Crystal, Symmetry, Case, Theory, Remark, Result
orthorhombic antimony selenide, -, Ag interstitial defect, HSE06, a lower state may be missing; less sure for a partly filled d or f shell; this method missed its lab check, ε(1+/1−) − E_v 1.20 eV; E_c − ε(1+/1−) 0.24 eV
4H-silicon carbide, -, P interstitial defect, r²SCAN with HSE06 band edges, a lower state may be missing; the guest may have taken a host atom's site; an unsure finite-size correction; the host's gap may be too narrow, ε(5+/3+) − E_v 0.54 eV; E_c − ε(5+/3+) 2.60 eV
cubic lanthanum oxide, Ia-3, Ru interstitial defect, G0W0 from r²SCAN + r²SCAN relaxation energies, a lower state may be missing; less sure for a partly filled d or f shell; r2SCAN misplaces the host's 4f levels; the host's gap may be too narrow; not converged with the cell's size; not checked against measurements, ε(3+/2+) − E_v 1.92 eV; ε(2+/1+) − E_v 3.51 eV; ε(1+/0) − E_v 3.82 eV
diamond cubic Si, Fd-3m, "Au on Si's site next to Bi on Si's site, in its lowest form at each charge", HSE06, the spin is unsure, "ε(0/1−) − E_v 0.74 eV; dε(0/-1)/dP, referenced to the VBM 4 meV/GPa; pressure derivative of the (0/-1) level depth below the conduction-band minimum -22 meV/GPa"
HfZrO4 (HZO), P21, "Rh incorporated on the Zr sublattice, alloy with ordered site occupancies", r²SCAN with HSE06 band edges, not converged with the cell's size; less sure for a partly filled d or f shell; a charge may not be stable; the carriers may be the host's own; the host's gap may be too narrow, ε(3+/2+) − E_v 0.10 eV; E_c − ε(3+/2+) 5.61 eV
alpha-quartz silica, -, "F interstitial defect paired with Al incorporated on the Si sublattice, most stable configuration of each charge state", DD-r²SCAN, the pair may not be bound; not checked against measurements, "ε(1−/2−) − E_v 5.28 eV; dε(-1/-2)/dP, referenced to the VBM 21 meV/GPa; pressure derivative of the (-1/-2) level depth below the conduction-band minimum 108 meV/GPa"
added tungsten atom in borosilicate glass with B:Si = 4:15, -, "energetically preferred site of each cell, arithmetic mean over cells", r2SCAN, not checked against measurements; the glass is a bond-switching model, ε(3+/2+) − E_v 0.33 eV; ε(2+/1+) − E_v 1.60 eV; ε(1+/0) − E_v 2.69 eV
baddeleyite (zirconia), -, "Bi incorporated on the Zr sublattice, net magnetization 0 μB (q = +1), 1 μB (q = 0)", HSE06, one charge is never the lowest (negative U), ε(1+/0) − E_v 2.11 eV; E_c − ε(1+/0) 3.18 eV